Relaxed structures from a DFT study of these cases:
- the Σ19 (331)[1-10] symmetric tilt grain boundary in fcc Ir; pulled along its normal at 0 K with the lateral lattice held, 28-site bicrystal 2.7 Å across at its narrowest with boundaries 13 Å apart
- a perfect crystal of fcc Ir; pulled normal to (331) at 0 K with the lateral lattice held and no shear, in its smallest cell

They can include metastable forms, forms that only their symmetry keeps from distorting, and reference structures, such as a clean host or a free molecule. Many lattices were held, and may come from another functional. Learned potentials proposed many of the starting structures, and made any amorphous part.

A periodic cell (28 Ir atoms), relaxed in r2SCAN with the lattice held, which leaves a tensile stress of 0.2 GPa along z:
28
Lattice="2.7242 0 0 1.3621 5.9374 0 0 0 25.4008" pbc="T T T"
Ir 1.36 1.833 0.669
Ir 2.721 3.994 1.467
Ir 2.722 0.238 2.367
Ir 1.359 2.445 3.244
Ir 2.72 4.62 4.119
Ir 2.72 0.874 5.013
Ir 1.358 3.057 5.901
Ir 2.721 5.231 6.75
Ir 2.72 1.486 7.647
Ir 1.36 3.67 8.55
Ir 2.72 5.87 9.395
Ir 2.721 2.09 10.35
Ir 1.359 4.303 11.143
Ir 1.359 0.559 12.052
Ir 2.723 4.105 13.369
Ir 1.362 1.945 14.167
Ir 1.362 5.701 15.067
Ir 2.724 3.494 15.944
Ir 1.363 1.319 16.819
Ir 1.363 5.065 17.713
Ir 2.725 2.882 18.601
Ir 1.363 0.708 19.45
Ir 1.363 4.453 20.347
Ir 2.724 2.269 21.25
Ir 1.363 0.068 22.095
Ir 1.362 3.849 23.05
Ir 2.725 1.635 23.843
Ir 2.725 5.38 24.752

A periodic cell (28 Ir atoms), relaxed in r2SCAN with the lattice held, which leaves a tensile stress of 15.1 GPa along z:
28
Lattice="2.7242 0 0 1.3621 5.9374 0 0 0 26.1628" pbc="T T T"
Ir 1.36 1.793 0.708
Ir 2.721 4.016 1.518
Ir 2.722 0.242 2.495
Ir 1.359 2.457 3.341
Ir 2.721 4.622 4.267
Ir 2.72 0.889 5.171
Ir 1.359 3.064 6.086
Ir 2.721 5.246 6.948
Ir 2.72 1.496 7.869
Ir 1.359 3.689 8.8
Ir 2.72 5.88 9.657
Ir 2.72 2.111 10.624
Ir 1.357 4.328 11.486
Ir 1.357 0.605 12.373
Ir 2.721 4.139 13.79
Ir 1.36 1.916 14.6
Ir 1.359 5.69 15.577
Ir 2.722 3.475 16.422
Ir 1.361 1.31 17.349
Ir 1.361 5.043 18.253
Ir 2.723 2.868 19.167
Ir 1.36 0.686 20.029
Ir 1.361 4.436 20.95
Ir 2.722 2.243 21.881
Ir 1.362 0.051 22.739
Ir 1.361 3.821 23.706
Ir 2.724 1.604 24.568
Ir 2.724 5.326 25.455

A periodic cell (28 Ir atoms), relaxed in r2SCAN with the lattice held, which leaves a tensile stress of 26.2 GPa along z:
28
Lattice="2.7242 0 0 1.3621 5.9374 0 0 0 26.9248" pbc="T T T"
Ir 1.362 1.762 0.751
Ir 2.725 4.038 1.55
Ir 2.726 0.241 2.614
Ir 1.362 2.473 3.43
Ir 2.724 4.628 4.423
Ir 2.723 0.912 5.318
Ir 1.361 3.078 6.277
Ir 2.723 5.273 7.143
Ir 2.723 1.515 8.095
Ir 1.361 3.719 9.043
Ir 2.723 5.906 9.92
Ir 2.723 2.15 10.902
Ir 1.36 4.371 11.834
Ir 1.36 0.66 12.695
Ir 2.722 4.184 14.213
Ir 1.359 1.907 15.013
Ir 1.358 5.703 16.077
Ir 2.721 3.472 16.892
Ir 1.359 1.316 17.886
Ir 1.36 5.032 18.781
Ir 2.722 2.866 19.739
Ir 1.36 0.671 20.605
Ir 1.36 4.429 21.557
Ir 2.723 2.226 22.506
Ir 1.361 0.039 23.383
Ir 1.361 3.795 24.365
Ir 2.725 1.574 25.297
Ir 2.724 5.285 26.158

A periodic cell (28 Ir atoms), relaxed in r2SCAN with the lattice held, which leaves a tensile stress of 32.1 GPa along z:
28
Lattice="2.7242 0 0 1.3621 5.9374 0 0 0 27.6868" pbc="T T T"
Ir 1.364 1.721 0.809
Ir 2.725 4.047 1.502
Ir 2.727 0.19 2.738
Ir 1.363 2.468 3.49
Ir 2.725 4.595 4.611
Ir 2.723 0.933 5.426
Ir 1.362 3.066 6.517
Ir 2.724 5.308 7.31
Ir 2.724 1.508 8.374
Ir 1.36 3.754 9.251
Ir 2.723 5.913 10.226
Ir 2.723 2.208 11.155
Ir 1.361 4.413 12.234
Ir 1.36 0.714 13
Ir 2.725 4.228 14.652
Ir 1.364 1.901 15.349
Ir 1.363 5.757 16.58
Ir 2.726 3.479 17.332
Ir 1.364 1.352 18.453
Ir 1.366 5.014 19.269
Ir 2.726 2.882 20.359
Ir 1.365 0.64 21.151
Ir 1.364 4.44 22.218
Ir 2.728 2.194 23.095
Ir 1.365 0.034 24.07
Ir 1.365 3.739 24.999
Ir 2.728 1.536 26.077
Ir 2.728 5.235 26.843

A periodic cell (28 Ir atoms), relaxed in r2SCAN with the lattice held, which leaves a tensile stress of 33.7 GPa along z:
28
Lattice="2.7242 0 0 1.3621 5.9374 0 0 0 28.4489" pbc="T T T"
Ir 1.362 1.751 0.888
Ir 2.722 4.083 1.429
Ir 2.722 0.157 2.835
Ir 1.357 2.463 3.578
Ir 2.721 4.571 4.763
Ir 2.719 0.962 5.512
Ir 1.359 3.06 6.743
Ir 2.721 5.362 7.435
Ir 2.723 1.505 8.672
Ir 1.36 3.815 9.414
Ir 2.724 5.932 10.565
Ir 2.724 2.312 11.401
Ir 1.363 4.509 12.722
Ir 1.362 0.829 13.293
Ir 2.73 4.19 15.115
Ir 1.37 1.859 15.652
Ir 1.369 5.786 17.061
Ir 2.733 3.481 17.807
Ir 1.368 1.372 18.989
Ir 1.37 4.981 19.739
Ir 2.73 2.883 20.968
Ir 1.368 0.582 21.661
Ir 1.367 4.437 22.897
Ir 2.73 2.129 23.639
Ir 1.367 0.012 24.789
Ir 1.367 3.632 25.626
Ir 2.729 1.435 26.944
Ir 2.73 5.114 27.518

A periodic cell (28 Ir atoms), relaxed in PBEsol with the lattice held, which leaves a tensile stress of 0.7 GPa along z:
28
Lattice="2.7109 0 0 1.3555 5.9083 0 0 0 25.2766" pbc="T T T"
Ir 1.351 1.828 0.655
Ir 2.704 3.969 1.453
Ir 2.705 0.234 2.338
Ir 1.349 2.429 3.22
Ir 2.704 4.595 4.089
Ir 2.704 0.863 4.977
Ir 1.349 3.038 5.862
Ir 2.704 5.202 6.711
Ir 2.703 1.475 7.604
Ir 1.35 3.646 8.499
Ir 2.703 5.838 9.344
Ir 2.704 2.074 10.294
Ir 1.349 4.277 11.078
Ir 1.348 0.549 11.992
Ir 2.707 4.078 13.293
Ir 1.354 1.937 14.091
Ir 1.353 5.671 14.977
Ir 2.71 3.476 15.859
Ir 1.354 1.311 16.727
Ir 1.354 5.042 17.615
Ir 2.71 2.868 18.5
Ir 1.354 0.703 19.35
Ir 1.355 4.43 20.242
Ir 2.709 2.259 21.137
Ir 1.355 0.067 21.983
Ir 1.354 3.831 22.932
Ir 2.709 1.628 23.716
Ir 2.71 5.356 24.631

A periodic cell (28 Ir atoms), relaxed in PBEsol with the lattice held, which leaves a tensile stress of 16.1 GPa along z:
28
Lattice="2.7109 0 0 1.3555 5.9083 0 0 0 26.0349" pbc="T T T"
Ir 1.344 1.789 0.694
Ir 2.699 3.993 1.503
Ir 2.7 0.242 2.467
Ir 1.343 2.444 3.317
Ir 2.698 4.599 4.234
Ir 2.698 0.881 5.135
Ir 1.343 3.048 6.045
Ir 2.698 5.221 6.908
Ir 2.697 1.49 7.824
Ir 1.343 3.671 8.745
Ir 2.697 5.852 9.606
Ir 2.697 2.1 10.563
Ir 1.342 4.305 11.417
Ir 1.341 0.603 12.311
Ir 2.699 4.12 13.711
Ir 1.344 1.916 14.521
Ir 1.344 5.667 15.484
Ir 2.7 3.466 16.334
Ir 1.345 1.31 17.252
Ir 1.345 5.028 18.152
Ir 2.7 2.861 19.062
Ir 1.345 0.688 19.925
Ir 1.346 4.42 20.842
Ir 2.699 2.238 21.763
Ir 1.346 0.057 22.623
Ir 1.345 3.809 23.581
Ir 2.701 1.604 24.435
Ir 2.701 5.307 25.328

A periodic cell (28 Ir atoms), relaxed in PBEsol with the lattice held, which leaves a tensile stress of 27.5 GPa along z:
28
Lattice="2.7109 0 0 1.3555 5.9083 0 0 0 26.7932" pbc="T T T"
Ir 1.343 1.747 0.739
Ir 2.699 4.007 1.543
Ir 2.7 0.236 2.589
Ir 1.343 2.453 3.411
Ir 2.698 4.597 4.39
Ir 2.698 0.896 5.285
Ir 1.343 3.055 6.235
Ir 2.698 5.239 7.105
Ir 2.698 1.501 8.053
Ir 1.343 3.693 8.989
Ir 2.698 5.868 9.871
Ir 2.698 2.129 10.839
Ir 1.342 4.337 11.762
Ir 1.342 0.648 12.632
Ir 2.699 4.16 14.135
Ir 1.343 1.899 14.939
Ir 1.342 5.671 15.986
Ir 2.699 3.453 16.806
Ir 1.343 1.309 17.787
Ir 1.344 5.01 18.681
Ir 2.699 2.851 19.632
Ir 1.343 0.666 20.502
Ir 1.344 4.405 21.45
Ir 2.698 2.213 22.385
Ir 1.343 0.038 23.268
Ir 1.343 3.777 24.237
Ir 2.699 1.569 25.159
Ir 2.699 5.258 26.03

A periodic cell (28 Ir atoms), relaxed in PBEsol with the lattice held, which leaves a tensile stress of 34.2 GPa along z:
28
Lattice="2.7109 0 0 1.3555 5.9083 0 0 0 27.5515" pbc="T T T"
Ir 1.342 1.686 0.79
Ir 2.696 4.005 1.505
Ir 2.697 0.177 2.707
Ir 1.341 2.44 3.463
Ir 2.696 4.556 4.569
Ir 2.695 0.906 5.391
Ir 1.34 3.033 6.465
Ir 2.695 5.263 7.268
Ir 2.695 1.486 8.321
Ir 1.339 3.718 9.195
Ir 2.695 5.868 10.17
Ir 2.695 2.175 11.089
Ir 1.34 4.364 12.139
Ir 1.339 0.691 12.934
Ir 2.697 4.212 14.564
Ir 1.343 1.894 15.281
Ir 1.342 5.722 16.482
Ir 2.699 3.458 17.238
Ir 1.343 1.342 18.344
Ir 1.344 4.992 19.165
Ir 2.699 2.865 20.24
Ir 1.344 0.635 21.043
Ir 1.343 4.412 22.097
Ir 2.7 2.18 22.969
Ir 1.344 0.03 23.946
Ir 1.344 3.723 24.863
Ir 2.699 1.534 25.916
Ir 2.7 5.208 26.709

A periodic cell (28 Ir atoms), relaxed in PBEsol with the lattice held, which leaves a tensile stress of 36.1 GPa along z:
28
Lattice="2.7109 0 0 1.3555 5.9083 0 0 0 28.3098" pbc="T T T"
Ir 1.348 1.654 0.851
Ir 2.702 4.005 1.438
Ir 2.704 0.105 2.799
Ir 1.346 2.417 3.507
Ir 2.703 4.501 4.738
Ir 2.7 0.916 5.456
Ir 1.347 2.999 6.704
Ir 2.701 5.299 7.395
Ir 2.702 1.463 8.636
Ir 1.345 3.764 9.367
Ir 2.701 5.869 10.524
Ir 2.701 2.256 11.346
Ir 1.345 4.407 12.586
Ir 1.344 0.759 13.247
Ir 2.7 4.254 15.002
Ir 1.346 1.9 15.593
Ir 1.344 5.8 16.951
Ir 2.702 3.487 17.656
Ir 1.345 1.404 18.889
Ir 1.348 4.988 19.607
Ir 2.701 2.906 20.857
Ir 1.347 0.605 21.546
Ir 1.346 4.442 22.791
Ir 2.703 2.139 23.519
Ir 1.347 0.035 24.68
Ir 1.347 3.645 25.5
Ir 2.703 1.495 26.747
Ir 2.704 5.142 27.402

A periodic cell (28 Ir atoms), relaxed in PBEsol with the lattice held, which leaves a tensile stress of 38.8 GPa along z:
28
Lattice="2.7109 0 0 1.3555 5.9083 0 0 0 29.0681" pbc="T T T"
Ir 1.35 1.721 0.925
Ir 2.704 4.056 1.406
Ir 2.705 0.127 2.888
Ir 1.347 2.448 3.613
Ir 2.705 4.53 4.872
Ir 2.702 0.974 5.565
Ir 1.349 3.038 6.902
Ir 2.703 5.371 7.534
Ir 2.704 1.506 8.888
Ir 1.347 3.846 9.553
Ir 1.348 0.029 10.819
Ir 2.703 2.366 11.592
Ir 1.347 4.551 13.059
Ir 1.347 0.919 13.522
Ir 2.703 4.176 15.458
Ir 1.349 1.841 15.938
Ir 1.348 5.772 17.421
Ir 2.706 3.452 18.147
Ir 1.348 1.37 19.406
Ir 1.351 4.925 20.099
Ir 2.704 2.861 21.436
Ir 1.35 0.527 22.068
Ir 1.349 4.393 23.421
Ir 2.706 2.053 24.088
Ir 2.705 5.87 25.354
Ir 1.35 3.534 26.125
Ir 2.705 1.344 27.595
Ir 2.706 4.977 28.057

A periodic cell (28 Ir atoms), relaxed in PBEsol with the lattice held, which leaves a tensile stress of 39.2 GPa along z:
28
Lattice="2.7109 0 0 1.3555 5.9083 0 0 0 29.2576" pbc="T T T"
Ir 1.341 1.753 0.959
Ir 2.696 4.085 1.38
Ir 2.697 0.132 2.913
Ir 1.339 2.446 3.666
Ir 2.697 4.529 4.912
Ir 2.694 0.974 5.604
Ir 1.341 3.04 6.949
Ir 2.695 5.375 7.577
Ir 2.696 1.511 8.941
Ir 1.339 3.856 9.603
Ir 1.34 0.043 10.885
Ir 2.695 2.372 11.641
Ir 1.34 4.59 13.196
Ir 1.339 0.958 13.584
Ir 2.695 4.157 15.58
Ir 1.34 1.826 16.02
Ir 1.339 5.768 17.539
Ir 2.697 3.45 18.278
Ir 1.34 1.368 19.533
Ir 1.342 4.92 20.225
Ir 2.695 2.858 21.574
Ir 1.342 0.521 22.198
Ir 1.34 4.387 23.566
Ir 2.698 2.04 24.226
Ir 2.696 5.854 25.509
Ir 1.341 3.524 26.265
Ir 2.695 1.312 27.833
Ir 2.696 4.941 28.204

A periodic cell (28 Ir atoms), relaxed in RPBE with the lattice held, which leaves a tensile stress of 0.3 GPa along z:
28
Lattice="2.7493 0 0 1.3746 5.9919 0 0 0 25.634" pbc="T T T"
Ir 1.37 1.851 0.67
Ir 2.743 4.026 1.479
Ir 2.744 0.238 2.383
Ir 1.369 2.464 3.27
Ir 2.743 4.66 4.153
Ir 2.743 0.877 5.055
Ir 1.368 3.081 5.951
Ir 2.743 5.275 6.809
Ir 2.742 1.495 7.715
Ir 1.368 3.699 8.625
Ir 2.741 5.92 9.478
Ir 2.742 2.103 10.441
Ir 1.367 4.338 11.241
Ir 1.367 0.559 12.163
Ir 2.743 4.133 13.487
Ir 1.37 1.959 14.295
Ir 1.369 5.746 15.2
Ir 2.744 3.521 16.088
Ir 1.37 1.325 16.97
Ir 1.37 5.107 17.871
Ir 2.745 2.903 18.768
Ir 1.37 0.709 19.626
Ir 1.371 4.489 20.532
Ir 2.745 2.286 21.442
Ir 1.372 0.064 22.295
Ir 1.371 3.881 23.259
Ir 2.746 1.646 24.058
Ir 2.746 5.426 24.98

A periodic cell (28 Ir atoms), relaxed in RPBE with the lattice held, which leaves a tensile stress of 13.5 GPa along z:
28
Lattice="2.7493 0 0 1.3746 5.9919 0 0 0 26.403" pbc="T T T"
Ir 1.368 1.809 0.708
Ir 2.742 4.048 1.527
Ir 2.743 0.242 2.511
Ir 1.368 2.476 3.366
Ir 2.742 4.661 4.299
Ir 2.741 0.893 5.212
Ir 1.367 3.089 6.135
Ir 2.742 5.291 7.006
Ir 2.741 1.507 7.936
Ir 1.367 3.72 8.873
Ir 2.74 5.931 9.739
Ir 2.741 2.126 10.714
Ir 1.366 4.364 11.584
Ir 1.366 0.61 12.484
Ir 2.742 4.173 13.909
Ir 1.369 1.934 14.729
Ir 1.368 5.739 15.712
Ir 2.743 3.506 16.568
Ir 1.369 1.32 17.501
Ir 1.37 5.089 18.413
Ir 2.744 2.893 19.336
Ir 1.37 0.691 20.208
Ir 1.37 4.475 21.138
Ir 2.744 2.262 22.075
Ir 1.371 0.051 22.941
Ir 1.37 3.855 23.916
Ir 2.745 1.618 24.785
Ir 2.746 5.371 25.686

A periodic cell (28 Ir atoms), relaxed in RPBE with the lattice held, which leaves a tensile stress of 23.2 GPa along z:
28
Lattice="2.7493 0 0 1.3746 5.9919 0 0 0 27.172" pbc="T T T"
Ir 1.372 1.764 0.746
Ir 2.746 4.06 1.555
Ir 2.747 0.231 2.625
Ir 1.371 2.482 3.452
Ir 2.745 4.656 4.451
Ir 2.745 0.905 5.355
Ir 1.37 3.092 6.32
Ir 2.745 5.307 7.197
Ir 2.745 1.515 8.159
Ir 1.37 3.738 9.11
Ir 2.744 5.944 9.998
Ir 2.744 2.153 10.987
Ir 1.369 4.395 11.927
Ir 1.369 0.652 12.801
Ir 2.746 4.205 14.332
Ir 1.372 1.909 15.141
Ir 1.371 5.738 16.211
Ir 2.747 3.487 17.038
Ir 1.373 1.313 18.036
Ir 1.374 5.065 18.941
Ir 2.748 2.878 19.906
Ir 1.373 0.663 20.784
Ir 1.374 4.455 21.744
Ir 2.748 2.232 22.697
Ir 1.374 0.025 23.583
Ir 1.374 3.817 24.573
Ir 2.749 1.575 25.513
Ir 2.749 5.317 26.387

A periodic cell (28 Ir atoms), relaxed in RPBE with the lattice held, which leaves a tensile stress of 28.5 GPa along z:
28
Lattice="2.7493 0 0 1.3746 5.9919 0 0 0 27.9411" pbc="T T T"
Ir 1.369 1.717 0.805
Ir 2.743 4.069 1.515
Ir 2.745 0.178 2.752
Ir 1.368 2.476 3.513
Ir 2.743 4.622 4.64
Ir 2.742 0.924 5.466
Ir 1.368 3.077 6.564
Ir 2.743 5.34 7.367
Ir 2.744 1.507 8.442
Ir 1.367 3.772 9.323
Ir 2.743 5.952 10.311
Ir 2.743 2.211 11.245
Ir 1.368 4.433 12.329
Ir 1.367 0.705 13.112
Ir 2.744 4.252 14.776
Ir 1.371 1.901 15.486
Ir 1.369 5.791 16.722
Ir 2.745 3.494 17.485
Ir 1.37 1.347 18.61
Ir 1.372 5.046 19.437
Ir 2.745 2.892 20.534
Ir 1.371 0.629 21.338
Ir 1.37 4.462 22.411
Ir 2.747 2.197 23.293
Ir 1.371 0.018 24.279
Ir 1.371 3.758 25.214
Ir 2.746 1.537 26.299
Ir 2.747 5.265 27.081

A periodic cell (28 Ir atoms), relaxed in RPBE with the lattice held, which leaves a tensile stress of 30.0 GPa along z:
28
Lattice="2.7493 0 0 1.3746 5.9919 0 0 0 28.7101" pbc="T T T"
Ir 1.368 1.737 0.878
Ir 2.741 4.103 1.432
Ir 2.743 0.134 2.846
Ir 1.365 2.465 3.588
Ir 2.742 4.588 4.798
Ir 2.739 0.949 5.546
Ir 1.367 3.065 6.795
Ir 2.74 5.391 7.494
Ir 2.742 1.499 8.746
Ir 1.365 3.83 9.491
Ir 2.741 5.966 10.655
Ir 2.742 2.309 11.495
Ir 1.366 4.51 12.805
Ir 1.365 0.803 13.411
Ir 2.741 4.242 15.234
Ir 1.369 1.877 15.785
Ir 1.367 5.847 17.203
Ir 2.744 3.517 17.946
Ir 1.368 1.393 19.154
Ir 1.37 5.032 19.902
Ir 2.743 2.917 21.152
Ir 1.37 0.592 21.849
Ir 1.368 4.483 23.103
Ir 2.744 2.151 23.848
Ir 1.369 0.016 25.013
Ir 1.368 3.673 25.851
Ir 2.743 1.474 27.157
Ir 2.745 5.182 27.769

A periodic cell (28 Ir atoms), relaxed in RPBE with the lattice held, which leaves a tensile stress of 30.4 GPa along z:
28
Lattice="2.7493 0 0 1.3746 5.9919 0 0 0 28.9023" pbc="T T T"
Ir 1.369 1.755 0.894
Ir 2.742 4.116 1.413
Ir 2.743 0.135 2.865
Ir 1.366 2.467 3.615
Ir 2.743 4.589 4.829
Ir 2.74 0.959 5.568
Ir 1.368 3.069 6.843
Ir 2.741 5.405 7.523
Ir 2.743 1.503 8.81
Ir 1.367 3.847 9.533
Ir 2.743 5.977 10.732
Ir 2.743 2.335 11.553
Ir 1.368 4.546 12.934
Ir 1.367 0.843 13.475
Ir 2.742 4.209 15.359
Ir 1.369 1.849 15.864
Ir 1.368 5.834 17.325
Ir 2.745 3.506 18.086
Ir 1.368 1.381 19.287
Ir 1.371 5.016 20.033
Ir 2.743 2.902 21.297
Ir 1.371 0.57 21.984
Ir 1.368 4.467 23.259
Ir 2.745 2.126 23.99
Ir 2.744 5.986 25.179
Ir 1.37 3.641 26.006
Ir 2.744 1.431 27.372
Ir 2.745 5.135 27.928

A periodic cell (1 Ir atom), relaxed in r2SCAN with the lattice held, which leaves a tensile stress of 0.1 GPa along z:
1
Lattice="1.3621 -2.1874 -0.8839 -1.3621 -2.1874 -0.8839 1.3621 1.5625 -1.7677" pbc="T T T"
Ir 0 0 0

A periodic cell (1 Ir atom), relaxed in r2SCAN with the lattice held, which leaves a tensile stress of 18.8 GPa along z:
1
Lattice="1.3621 -2.1874 -0.9104 -1.3621 -2.1874 -0.9104 1.3621 1.5625 -1.8208" pbc="T T T"
Ir 0 0 0

A periodic cell (1 Ir atom), relaxed in r2SCAN with the lattice held, which leaves a tensile stress of 32.0 GPa along z:
1
Lattice="1.3621 -2.1874 -0.9369 -1.3621 -2.1874 -0.9369 1.3621 1.5625 -1.8738" pbc="T T T"
Ir 0 0 0

A periodic cell (1 Ir atom), relaxed in r2SCAN with the lattice held, which leaves a tensile stress of 40.4 GPa along z:
1
Lattice="1.3621 -2.1874 -0.9634 -1.3621 -2.1874 -0.9634 1.3621 1.5625 -1.9268" pbc="T T T"
Ir 0 0 0

A periodic cell (1 Ir atom), relaxed in r2SCAN with the lattice held, which leaves a tensile stress of 45.0 GPa along z:
1
Lattice="1.3621 -2.1874 -0.9899 -1.3621 -2.1874 -0.9899 1.3621 1.5625 -1.9799" pbc="T T T"
Ir 0 0 0

A periodic cell (1 Ir atom), relaxed in r2SCAN with the lattice held, which leaves a tensile stress of 47.1 GPa along z:
1
Lattice="1.3621 -2.1874 -1.0164 -1.3621 -2.1874 -1.0164 1.3621 1.5625 -2.0329" pbc="T T T"
Ir 0 0 0

A periodic cell (1 Ir atom), relaxed in r2SCAN with the lattice held, which leaves a tensile stress of 47.4 GPa along z:
1
Lattice="1.3621 -2.1874 -1.043 -1.3621 -2.1874 -1.043 1.3621 1.5625 -2.0859" pbc="T T T"
Ir 0 0 0

A periodic cell (1 Ir atom), relaxed in r2SCAN with the lattice held, which leaves a tensile stress of 46.6 GPa along z:
1
Lattice="1.3621 -2.1874 -1.0695 -1.3621 -2.1874 -1.0695 1.3621 1.5625 -2.1389" pbc="T T T"
Ir 0 0 0

A periodic cell (1 Ir atom), relaxed in r2SCAN with the lattice held, which leaves a tensile stress of 45.4 GPa along z:
1
Lattice="1.3621 -2.1874 -1.096 -1.3621 -2.1874 -1.096 1.3621 1.5625 -2.192" pbc="T T T"
Ir 0 0 0

A periodic cell (1 Ir atom), relaxed in r2SCAN with the lattice held, which leaves a tensile stress of 44.4 GPa along z:
1
Lattice="1.3621 -2.1874 -1.1225 -1.3621 -2.1874 -1.1225 1.3621 1.5625 -2.245" pbc="T T T"
Ir 0 0 0

A periodic cell (1 Ir atom), relaxed in r2SCAN with the lattice held, which leaves a tensile stress of 47.1 GPa along z:
1
Lattice="1.3621 -2.1874 -1.0562 -1.3621 -2.1874 -1.0562 1.3621 1.5625 -2.1124" pbc="T T T"
Ir 0 0 0

A periodic cell (1 Ir atom), relaxed in r2SCAN with the lattice held, which leaves a tensile stress of 47.2 GPa along z:
1
Lattice="1.3621 -2.1874 -1.0496 -1.3621 -2.1874 -1.0496 1.3621 1.5625 -2.0992" pbc="T T T"
Ir 0 0 0

A periodic cell (1 Ir atom), relaxed in PBEsol with the lattice held, which leaves a tensile stress of 0.1 GPa along z:
1
Lattice="1.3555 -2.1768 -0.8795 -1.3555 -2.1768 -0.8795 1.3555 1.5548 -1.7591" pbc="T T T"
Ir 0 0 0

A periodic cell (1 Ir atom), relaxed in PBEsol with the lattice held, which leaves a tensile stress of 19.5 GPa along z:
1
Lattice="1.3555 -2.1768 -0.9059 -1.3555 -2.1768 -0.9059 1.3555 1.5548 -1.8119" pbc="T T T"
Ir 0 0 0

A periodic cell (1 Ir atom), relaxed in PBEsol with the lattice held, which leaves a tensile stress of 33.2 GPa along z:
1
Lattice="1.3555 -2.1768 -0.9323 -1.3555 -2.1768 -0.9323 1.3555 1.5548 -1.8646" pbc="T T T"
Ir 0 0 0

A periodic cell (1 Ir atom), relaxed in PBEsol with the lattice held, which leaves a tensile stress of 42.2 GPa along z:
1
Lattice="1.3555 -2.1768 -0.9587 -1.3555 -2.1768 -0.9587 1.3555 1.5548 -1.9174" pbc="T T T"
Ir 0 0 0

A periodic cell (1 Ir atom), relaxed in PBEsol with the lattice held, which leaves a tensile stress of 47.2 GPa along z:
1
Lattice="1.3555 -2.1768 -0.9851 -1.3555 -2.1768 -0.9851 1.3555 1.5548 -1.9702" pbc="T T T"
Ir 0 0 0

A periodic cell (1 Ir atom), relaxed in PBEsol with the lattice held, which leaves a tensile stress of 49.7 GPa along z:
1
Lattice="1.3555 -2.1768 -1.0115 -1.3555 -2.1768 -1.0115 1.3555 1.5548 -2.0229" pbc="T T T"
Ir 0 0 0

A periodic cell (1 Ir atom), relaxed in PBEsol with the lattice held, which leaves a tensile stress of 50.1 GPa along z:
1
Lattice="1.3555 -2.1768 -1.0379 -1.3555 -2.1768 -1.0379 1.3555 1.5548 -2.0757" pbc="T T T"
Ir 0 0 0

A periodic cell (1 Ir atom), relaxed in PBEsol with the lattice held, which leaves a tensile stress of 49.4 GPa along z:
1
Lattice="1.3555 -2.1768 -1.0642 -1.3555 -2.1768 -1.0642 1.3555 1.5548 -2.1285" pbc="T T T"
Ir 0 0 0

A periodic cell (1 Ir atom), relaxed in PBEsol with the lattice held, which leaves a tensile stress of 48.5 GPa along z:
1
Lattice="1.3555 -2.1768 -1.0906 -1.3555 -2.1768 -1.0906 1.3555 1.5548 -2.1813" pbc="T T T"
Ir 0 0 0

A periodic cell (1 Ir atom), relaxed in PBEsol with the lattice held, which leaves a tensile stress of 47.6 GPa along z:
1
Lattice="1.3555 -2.1768 -1.117 -1.3555 -2.1768 -1.117 1.3555 1.5548 -2.234" pbc="T T T"
Ir 0 0 0

A periodic cell (1 Ir atom), relaxed in PBEsol with the lattice held, which leaves a tensile stress of 49.8 GPa along z:
1
Lattice="1.3555 -2.1768 -1.0511 -1.3555 -2.1768 -1.0511 1.3555 1.5548 -2.1021" pbc="T T T"
Ir 0 0 0

A periodic cell (1 Ir atom), relaxed in PBEsol with the lattice held, which leaves a tensile stress of 50.0 GPa along z:
1
Lattice="1.3555 -2.1768 -1.0445 -1.3555 -2.1768 -1.0445 1.3555 1.5548 -2.0889" pbc="T T T"
Ir 0 0 0

A periodic cell (1 Ir atom), relaxed in RPBE with the lattice held, which leaves a tensile stress of 0.1 GPa along z:
1
Lattice="1.3746 -2.2075 -0.892 -1.3746 -2.2075 -0.892 1.3746 1.5768 -1.784" pbc="T T T"
Ir 0 0 0

A periodic cell (1 Ir atom), relaxed in RPBE with the lattice held, which leaves a tensile stress of 16.7 GPa along z:
1
Lattice="1.3746 -2.2075 -0.9187 -1.3746 -2.2075 -0.9187 1.3746 1.5768 -1.8375" pbc="T T T"
Ir 0 0 0

A periodic cell (1 Ir atom), relaxed in RPBE with the lattice held, which leaves a tensile stress of 28.3 GPa along z:
1
Lattice="1.3746 -2.2075 -0.9455 -1.3746 -2.2075 -0.9455 1.3746 1.5768 -1.891" pbc="T T T"
Ir 0 0 0

A periodic cell (1 Ir atom), relaxed in RPBE with the lattice held, which leaves a tensile stress of 35.8 GPa along z:
1
Lattice="1.3746 -2.2075 -0.9723 -1.3746 -2.2075 -0.9723 1.3746 1.5768 -1.9445" pbc="T T T"
Ir 0 0 0

A periodic cell (1 Ir atom), relaxed in RPBE with the lattice held, which leaves a tensile stress of 39.8 GPa along z:
1
Lattice="1.3746 -2.2075 -0.999 -1.3746 -2.2075 -0.999 1.3746 1.5768 -1.998" pbc="T T T"
Ir 0 0 0

A periodic cell (1 Ir atom), relaxed in RPBE with the lattice held, which leaves a tensile stress of 41.7 GPa along z:
1
Lattice="1.3746 -2.2075 -1.0258 -1.3746 -2.2075 -1.0258 1.3746 1.5768 -2.0516" pbc="T T T"
Ir 0 0 0

A periodic cell (1 Ir atom), relaxed in RPBE with the lattice held, which leaves a tensile stress of 41.9 GPa along z:
1
Lattice="1.3746 -2.2075 -1.0525 -1.3746 -2.2075 -1.0525 1.3746 1.5768 -2.1051" pbc="T T T"
Ir 0 0 0

A periodic cell (1 Ir atom), relaxed in RPBE with the lattice held, which leaves a tensile stress of 41.2 GPa along z:
1
Lattice="1.3746 -2.2075 -1.0793 -1.3746 -2.2075 -1.0793 1.3746 1.5768 -2.1586" pbc="T T T"
Ir 0 0 0

A periodic cell (1 Ir atom), relaxed in RPBE with the lattice held, which leaves a tensile stress of 40.3 GPa along z:
1
Lattice="1.3746 -2.2075 -1.1061 -1.3746 -2.2075 -1.1061 1.3746 1.5768 -2.2121" pbc="T T T"
Ir 0 0 0

A periodic cell (1 Ir atom), relaxed in RPBE with the lattice held, which leaves a tensile stress of 39.4 GPa along z:
1
Lattice="1.3746 -2.2075 -1.1328 -1.3746 -2.2075 -1.1328 1.3746 1.5768 -2.2656" pbc="T T T"
Ir 0 0 0

A periodic cell (1 Ir atom), relaxed in RPBE with the lattice held, which leaves a tensile stress of 41.6 GPa along z:
1
Lattice="1.3746 -2.2075 -1.0659 -1.3746 -2.2075 -1.0659 1.3746 1.5768 -2.1318" pbc="T T T"
Ir 0 0 0

A periodic cell (1 Ir atom), relaxed in RPBE with the lattice held, which leaves a tensile stress of 41.8 GPa along z:
1
Lattice="1.3746 -2.2075 -1.0592 -1.3746 -2.2075 -1.0592 1.3746 1.5768 -2.1185" pbc="T T T"
Ir 0 0 0
